We ran r2SCAN+U on Ba2V5O9 in P4/mmm and found that its states at the Fermi level is 0.097 per eV per atom.
When CrPd14Te in P4/mmm, tetragonal is calculated with r2SCAN meta-GGA, the states at the Fermi level is 1.15 per eV per atom.
When La8FeGa2 in C2/m is calculated with r2SCAN meta-GGA, the states at the Fermi level is 0.80 per eV per atom.
We ran r2SCAN meta-GGA on La2CrPt3As4 in P-4m2, tetragonal and found that its states at the Fermi level is 0.32 per eV per atom.
We ran r2SCAN meta-GGA on NdCuSb2 in P4/nmm, tetragonal and found that its states at the Fermi level is 0.32 per eV per atom.
When CaIn6 in P4/nbm is calculated with r2SCAN meta-GGA, the states at the Fermi level is 0.37 per eV per atom.
We ran r2SCAN meta-GGA on BaPdZn2Ga in Imm2, orthorhombic and found that its states at the Fermi level is 0.42 per eV per atom.
We ran r2SCAN meta-GGA on Sc5Mg2Rh2Pt in P4/mbm and found that its states at the Fermi level is 0.88 per eV per atom.
When Ba2Pd3AuBi4 in P-4m2 is calculated with r2SCAN+rVV10, the states at the Fermi level is 0.46 per eV per atom.
When Y3Fe2Ge3 in Cmcm is calculated with r2SCAN meta-GGA, the states at the Fermi level is 0.46 per eV per atom.
When Mg3Ga4Ge2 in P-62m is calculated with r2SCAN meta-GGA, the states at the Fermi level is 0.33 per eV per atom.
When Ba3TaAs4 in Pnma, orthorhombic is calculated with r2SCAN+rVV10, the states at the Fermi level is 0.13 per eV per atom.